[PBEsol on HSE06 geometries] a-SiO2 on a-InGaZnO4 (model 2), O vacancy (charge 0; 4.4 Å into the amorphous SiO2 from the interface; nearest its centre are Si at 1.5 Å, Si at 1.5 Å and O at 2.5 Å) in a stack (remark: atoms' shifts narrowly missed their lab check; one small model of the interface): initial-state Si 2p binding-energy shift caused by the defect (one atom 3.6 Å from the defect's centre) = 0.07 eV, initial-state Si 2p binding-energy shift caused by the defect (one atom 4.0 Å from the defect's centre) = 0.03 eV, initial-state O 1s binding-energy shift caused by the defect (one atom 4.0 Å from the defect's centre, the lower in value of 2 sorts there) = -0.03 eV, initial-state O 1s binding-energy shift caused by the defect (one atom 4.0 Å from the defect's centre, the higher in value of 2 sorts there) = 0.03 eV
[transition-state theory on ωB97M-V//r2SCAN+rVV10] amorphous Si3N4 with 4.3 NH2 and 4.3 NH per 100 Å² of surface, AlCl3 adsorbed, 1.16 nm² cell (remark: not checked against measurements; one patch of a glass that a learned potential made; the slab has a lower form): Arrhenius activation energy of molecular desorption (250 °C) = 2.44 eV, log10 of the rate constant of molecular desorption in s⁻¹ (150 °C) = -12.1, log10 of the rate constant of molecular desorption in s⁻¹ (250 °C) = -6.5, log10 of the rate constant of molecular desorption in s⁻¹ (350 °C) = -2.7, log10 of the rate constant of molecular desorption in s⁻¹ (450 °C) = 0.0
[r2SCAN+rVV10] one In atom on a free-standing octahedral (1T) PtS2 monolayer missing one S atom from the upper face and a nearest S atom from the lower face, where it lands (remark: this method missed its lab check): distance from the sheet's mid-plane = 2.49 Å
[ωB97M-V//PBE0-D3(BJ)] gas-phase reaction ZrCl3(OiPr) → ZrCl3(OH) + propene (remark: not checked against measurements): activation enthalpy at 298 K (one step) = 222.9 kJ/mol, Gibbs energy of activation at 298 K and 1 bar (one step) = 222 kJ/mol, Gibbs energy of activation at 500 K and 1 bar (one step) = 222 kJ/mol, Gibbs energy of activation at 700 K and 1 bar (one step) = 221 kJ/mol
[GGA-PBEsol] polar o-ZrO2 with 12.5% of the cations replaced by Yb and 3.12% of the O sites left vacant as compensation, stress-free, one quasi-random Zr28Yb4O62 cell, single domain, axis 1 the long one and 3 along the polarization as counted from fluorite (remark: not checked against measurements; uncertain, as one strain is very soft; functionals disagree widely): piezoelectric constant d33 = -0.6 pm/V
[HISS] H interstitial in amorphous In-Ga-Zn-O (In:Ga:Zn = 5:1:6), mean over sites (remark: a learned potential made the glass; not checked against measurements): lowest single-hop barrier (charge +1, the proton moves to another O) = 0.69 eV
[r2SCAN+rVV10 with PBEsol's Born charges and ε∞] rutile TiO2 with 1 Ba for Ti and 2 F for O in 16 formula units, lowest arrangement found, stress-free, space group P1, the ideal rutile cell's axes a ≤ b, single domain at 0 K and fixed strain (remark: this method missed its lab check; the rutile cell is partly reconstructed; the rutile cell can't hold a distortion that may lower it; undoped rutile TiO2 comes out much too soft): mean static permittivity = 113, static permittivity along a = 80.7, static permittivity along b = 68.6, static permittivity along c = 191
[r2SCAN+rVV10] NH3 adsorbed on GaN(0001), with H on three in four of the top Ga atoms, coverage 0.95 per nm², intact (remark: the slab has an unscreened polarization field): net Bader charge on the adsorbate = 0.13 e, vacuum level shift on adsorption = -0.82 eV
[CCSD(T)//ωB97X-D3(BJ)] loss of H⁻ from BH(PH3) on gas-phase electron attachment to leave neutral B(PH3) (remark: not checked against measurements; a ground state's spin is unsure): thermochemical threshold energy at 0 K = 3.07 eV
[r2SCAN+rVV10] WS2 (2H, freestanding monolayer, 4% biaxial tension) with Cl in place of one S atom (remark: depends on the cell's size; a lower bound, as the guest's own compounds aren't counted; not checked against measurements): formation energy when neutral (W-rich, with Cl from Cl2 gas) = -0.06 eV, formation energy when neutral (S-rich, with Cl from Cl2 gas) = 1.13 eV
[HSE06 on r2SCAN geometries] indium zinc oxide (amorphous, 1 In per 1 Zn), 90 O atoms, defect-free, quenched sample 2 (remark: such values missed their lab check; a learned potential made the glass): mean size of the quadrupole coupling C_Q of ¹⁷O (over all) = 2.81 MHz, mean size of the quadrupole coupling C_Q of ¹⁷O (over the 15 bonded to 3 metals) = 4.81 MHz, mean size of the quadrupole coupling C_Q of ¹⁷O (over the 75 bonded to 4 metals) = 2.41 MHz
[transition-state theory on optB88-vdW//r2SCAN+rVV10] Cu2O(100) with 5.6 bridging OH per nm² (a model of copper's native oxide), tricarbonyl(trimethylenemethane)ruthenium adsorbed on a full inhibitor layer of ethanol (bound by EtOH + OH* → C2H5O* + H2O; 5.6 per nm²), 1.43 nm² cell, gas at 10 Pa (remark: not checked against measurements; with estimated vibrations): log10 of the equilibrium fractional coverage by the intact molecule, ignoring reactions (250 °C) = -9.5
[HSE06 on r2SCAN geometries] amorphous phase of In-Ga-Zn-O with 4:1:1 cation stoichiometry, O atom (neighbours Zn at 1.93 Å (which has 4 O), In at 2.07 Å (5 O), In at 2.16 Å (5 O); 2.56 Å from the defect) at interstitial H (charge -1; as H on metal; nearest metals In at 1.9 Å, Zn at 2.0 Å, In at 2.0 Å, Ga at 3.2 Å and In at 3.5 Å) (remark: such values missed their lab check; a learned potential made the glass; usually not the lowest form at this charge; the sign means little, as η is near 1): quadrupole coupling C_Q of ¹⁷O = 3.21 MHz, field-gradient asymmetry η = 0.87
[r²SCAN] amorphous InGaZnO4 of low density (5.24 g/cm³), In atom (with a share of the trapped electrons; neighbours O at 2.13, 2.14, 2.21 and 2.24 Å; nearest metal In at 2.81 Å; 1.72 Å from the defect) at an O vacancy (charge 0; the missing O was bonded to 2 In and 1 Ga; nearest metals In at 1.7 Å, In at 1.8 Å, Ga at 2.2 Å, Ga at 2.9 Å and In at 3.4 Å) (remark: not checked against measurements; a learned potential made the glass; with the core hole its sign may differ): initial-state In 1s binding-energy shift (relative to its element's mean in the defect-free film) = -0.07 eV, initial-state In 1s binding-energy shift (relative to the same atom without the defect) = -0.21 eV
[HSE06 ΔSCF] a-Al2O3-coated a-InGaZnO4, Ga atom (bonded to 5 O at 1.87 to 2.03 Å; 5.6 Å into the amorphous InGaZnO4 from the interface) in a stack (remark: atoms' shifts narrowly missed their lab check; one small model of the interface): core-level Ga 2p binding-energy shift (relative to the mean line inside the amorphous InGaZnO4) = -0.06 eV
[r2SCAN+rVV10] Si(100)-(2×1), with one H on each dimer atom, MoCl5 adsorbed on a full inhibitor layer of butylphosphonic acid (bound by BuPO3H2 + H* → PC4H10O3* + H2; 5.1 per nm²), less one molecule per cell,, 1.18 nm² cell (remark: not checked against measurements): molecular adsorption energy (negative if bound) = -0.68 eV
[optB88-vdW//rev-vdW-DF2] WCl3 adsorbate on W(110) (remark: the same calculation in rev-vdW-DF2 missed its lab check; some starts fell apart, so it may be short-lived): adsorption energy (negative if bound) = -5.67 eV, formation energy (against W(s), HCl(g) and H2(g)) = -4.01 eV
[RPBE//rev-vdW-DF2] SiF2 adsorbed on the (111) facet of NiSi2 with Si as the terminating layer (remark: the same calculation in rev-vdW-DF2 missed its lab check): adsorption energy (negative if bound) = -1.08 eV, formation energy (against HF(g), SiH4(g) and H2(g)) = -1.97 eV
[ωB97X-D3(BJ)] gaseous AsCl2(NEtMe), name: dichloro(ethylmethylamino)arsine: Hirshfeld charge on the As atom = 0.35 e, least positive Hirshfeld charge on one Cl atom = -0.18 e, most positive Hirshfeld charge on one Cl atom = -0.14 e, Hirshfeld charge on the ethylmethylamido ligand = -0.03 e
[transition-state theory on rev-vdW-DF2//r2SCAN+rVV10] clean TiN(100) surface, reaction Si2Cl6 → Si(SiCl3)Cl2* + Cl*, 1.16 nm² cell, gas at 10 Pa (remark: this method missed its lab check on sticking probabilities; a lower path may exist; an unconfirmed saddle; the adsorbed molecule has a nearly broken bond; the product can fall back, so it assumes a further step that takes 1 s; the product is barely a minimum; with estimated vibrations): log10 of the net rate per site in s⁻¹, ignoring competing reactions (150 °C) = -3.3, log10 of the net rate per site in s⁻¹, ignoring competing reactions (250 °C) = -2.7, log10 of the net rate per site in s⁻¹, ignoring competing reactions (350 °C) = -2.3, log10 of the net rate per site in s⁻¹, ignoring competing reactions (450 °C) = -2.1
[HSE] Zn/Hf co-substituted wurtzite AlN with cation-site fractions of 8.33% Zn and 8.33% Hf, stress-free, one quasi-random Al40Zn4Hf4N48 cell, single domain (remark: not checked against measurements): piezoelectric constant e33 = 1.76 C/m², piezoelectric constant e31 = -0.66 C/m², piezoelectric constant e15 = -0.31 C/m², piezoelectric constant e31,f of a clamped film = -1.30 C/m²
[r²SCAN] amorphous Ga2O3, O atom (neighbours Ga at 1.76 Å (which has 4 O), Ga at 1.84 Å (4 O), Ga at 2.31 Å (5 O); 2.77 Å from the defect) at an O vacancy (charge +2; the missing O was bonded to 3 Ga; nearest metals Ga at 2.1 Å, Ga at 2.4 Å, Ga at 3.0 Å, Ga at 3.2 Å and Ga at 3.5 Å) (remark: not checked against measurements; a learned potential made the glass; the structure isn't a minimum in HSE06; includes a lasting rearrangement of the glass; without the cell's charged background, about 0.2 eV higher per unit of positive charge; with the core hole its sign may differ): initial-state O 1s binding-energy shift (relative to its element's mean in the defect-free film) = 0.09 eV, initial-state O 1s binding-energy shift (relative to the same atom without the defect) = 0.61 eV
[LDA] Mg/Hf co-substituted wurtzite GaN with cation-site fractions of 25% Mg and 25% Hf, stress-free, one quasi-random Ga24Mg12Hf12N48 cell, single domain (remark: the same calculation in r2SCAN+rVV10 missed its lab check): piezoelectric constant d33 = 31.3 pm/V, piezoelectric constant d31 = -10.9 pm/V, piezoelectric constant d15 = -3.8 pm/V, piezoelectric constant d33,f of a clamped film (along c) = 15.89 pm/V
[r2SCAN+rVV10] Si0.5Ge0.5(100)-(2×1), with one H on each dimer atom, reaction Si-H* + AlMe2(OiPr) → Si-AlMe(OiPr)* + CH4 (ligand exchange on a hydrogen-ended surface), 1.22 nm² cell (remark: one random arrangement of the alloy): H-C distance at the transition state (a bond that the reaction forms) = 1.54 Å, Al-Si distance at the transition state (a bond that the reaction forms) = 2.68 Å, Si-H distance at the transition state (a bond that the reaction breaks) = 1.86 Å, Al-C distance at the transition state (a bond that the reaction breaks) = 2.09 Å, lower bound on the transition state's imaginary frequency = 1153 cm-1
[r2SCAN+rVV10] shorted SrMoO3(001)/PbZr0.5Ti0.5O3(001)/SrMoO3(001) MFM stack (tetragonal P4mm ferroelectric, MoO2 electrode termination), 17 cation planes thick, ending in PbO, ordered alloy, cubic perovskite SrMoO3 strained to fit the film, abrupt single-domain model, planes counted from the interface that the polarization points away from (remark: not checked against measurements): density of states at the Fermi level in cation plane 13 = 0.011 per eV per cation, density of states at the Fermi level in cation plane 14 = 0.35 per eV per cation, density of states at the Fermi level in cation plane 15 = 0.019 per eV per cation, density of states at the Fermi level in cation plane 16 = 0.56 per eV per cation, density of states at the Fermi level in cation plane 17 = 0.043 per eV per cation
[RPBE] L12 NbZn3 in Pm-3m, no. 221: lattice constant a = 3.9755 Å; vs observed: a = 3.932 Å (Cu3Au type)
[r2SCAN+rVV10] bare Cu(110): work function = 4.53 eV
[r2SCAN+rVV10] a-SiO2 with an OH site density of 4.1 sites/nm², reaction WF6 → WF5* + F* at a full inhibitor layer of bis(dimethylamino)dimethylsilane (bound by SiMe2(NMe2)2 + H* → SiC4H12N* + C2H7N; 2.1 per nm²), 1.45 nm² cell (remark: an unconfirmed saddle; one patch of a glass that a learned potential made; the slab has a lower form): reacting W-O distance at the transition state = 1.96 Å, reacting F-Si distance at the transition state = 1.69 Å, reacting W-F distance at the transition state = 2.17 Å, reacting O-Si distance at the transition state = 2.34 Å
[LDA] In/La co-substituted wurtzite AlN with cation-site fractions of 4.17% In and 4.17% La, stress-free, one quasi-random Al44In2La2N48 cell: static permittivity perpendicular to c (at fixed strain) = 9.09, static permittivity along c (at fixed strain) = 10.71
[GGA-PBEsol] polar orthorhombic (Pca21) ZrO2 with Y on 12.5% of the cation sites and compensating vacancies on 3.12% of the O sites, with the dopants clustered on neighbouring sites, stress-free, Zr28Y4O62 cell (remark: the polar phase is strongly distorted): mean static permittivity (at fixed strain) = 29.3, mean optical permittivity = 5.31, static permittivity along the long axis a (at fixed strain) = 24.1, static permittivity along b (at fixed strain) = 29.3, static permittivity along the polar axis c (at fixed strain) = 34.4
[r2SCAN-D4//ωB97X-D3(BJ)] gaseous WHF4, name: tetrafluorohydridotungsten (remark: not checked against measurements): vertical ionization energy = 9.25 eV, adiabatic ionization energy = 8.67 eV, vertical electron affinity = 1.42 eV, adiabatic electron affinity = 2.09 eV, anion vertical detachment energy = 2.59 eV
[rev-vdW-DF2] SiH2OC(CH3)(CHC(CH3)(O)) adsorbed on the Rh(211) surface (remark: some starts fell apart, so it may be short-lived): net Bader charge on the adsorbate = 0.07 e, work function change on adsorption (one adsorbate per 1.07 nm²) = -0.37 eV, highest harmonic wavenumber of the adsorbate = 3039 cm-1